Calculated properties

[DFT-r2SCAN] CaMgZn₂Al in I4̄m2, #119: Ca 3d partial density of states at the Fermi level per eV per Ca atom = 0.58, Zn 3d partial density of states at the Fermi level per eV per Zn atom = 0.009, Al 3p partial density of states at the Fermi level per eV per Al atom = 0.71
[DFT-r2SCAN] Rb₂PaOs₃O₁₂ in C2, #5: Pa 6d partial density of states at the Fermi level per eV per Pa atom = 0.063, Pa 5f partial density of states at the Fermi level per eV per Pa atom = 0.22, Os 5d partial density of states at the Fermi level per eV per Os atom = 0.89, O 2p partial density of states at the Fermi level per eV per O atom = 0.19
[DFT-r2SCAN] Ti₅AgZn₄ in P4/mmm, #123: Ti 3d partial density of states at the Fermi level per eV per Ti atom = 0.84, Ag 4d partial density of states at the Fermi level per eV per Ag atom = 0.075, Zn 3d partial density of states at the Fermi level per eV per Zn atom = 0.015
[DFT-r2SCAN] Sc₆CoTe₂ in P6̄2m, #189: Sc 3d partial density of states at the Fermi level per eV per Sc atom = 0.81, Co 3d partial density of states at the Fermi level per eV per Co atom = 0.52, Te 5s partial density of states at the Fermi level per eV per Te atom = 0.003, Te 5p partial density of states at the Fermi level per eV per Te atom = 0.040
[r2SCAN+rVV10] Y₄RuTe₃ in Cmmm, #65: Y 4d partial density of states at the Fermi level per eV per Y atom = 0.87, Ru 4d partial density of states at the Fermi level per eV per Ru atom = 0.33, Te 5s partial density of states at the Fermi level per eV per Te atom = 0.007, Te 5p partial density of states at the Fermi level per eV per Te atom = 0.099
[DFT-r2SCAN] Sr₂CoRh₂ in Immm, #71: Sr 4d partial density of states at the Fermi level per eV per Sr atom = 0.22, Co 3d partial density of states at the Fermi level per eV per Co atom = 0.45, Rh 4d partial density of states at the Fermi level per eV per Rh atom = 0.75
[DFT-r2SCAN] CaMgAgAu in F4̄3m, #216: Ca 3d partial density of states at the Fermi level per eV per Ca atom = 0.52, Ag 4d partial density of states at the Fermi level per eV per Ag atom = 0.025, Au 5d partial density of states at the Fermi level per eV per Au atom = 0.045
[DFT-r2SCAN] WCrMnAl in F4̄3m, #216: W 5d partial density of states at the Fermi level per eV per W atom = 0.23, Cr 3d partial density of states at the Fermi level per eV per Cr atom = 1.37, Mn 3d partial density of states at the Fermi level per eV per Mn atom = 1.05, Al 3p partial density of states at the Fermi level per eV per Al atom = 0.076
[DFT-r2SCAN] CaLaPt₂Si₂ in P3̄m1, #164: Ca 3d partial density of states at the Fermi level per eV per Ca atom = 0.41, La 5d partial density of states at the Fermi level per eV per La atom = 0.93, La 4f partial density of states at the Fermi level per eV per La atom = 0.13, Pt 5d partial density of states at the Fermi level per eV per Pt atom = 0.46, Si 3p partial density of states at the Fermi level per eV per Si atom = 0.92
[DFT-r2SCAN] Hf₂Mn₃Si₄ in P2₁/c, #14: Hf 5d partial density of states at the Fermi level per eV per Hf atom = 0.67, Mn 3d partial density of states at the Fermi level per eV per Mn atom = 0.63, Si 3p partial density of states at the Fermi level per eV per Si atom = 0.17
[DFT-r2SCAN] Zr₄Nb₂In₃C₃ in C2/c, #15: Zr 4d partial density of states at the Fermi level per eV per Zr atom = 0.61, Nb 4d partial density of states at the Fermi level per eV per Nb atom = 0.84, In 5s partial density of states at the Fermi level per eV per In atom = 0.017, In 5p partial density of states at the Fermi level per eV per In atom = 0.12, C 2p partial density of states at the Fermi level per eV per C atom = 0.040
[DFT-r2SCAN] TiPd in P4/mmm, #123: Ti 3d partial density of states at the Fermi level per eV per Ti atom = 1.17, Pd 4d partial density of states at the Fermi level per eV per Pd atom = 0.25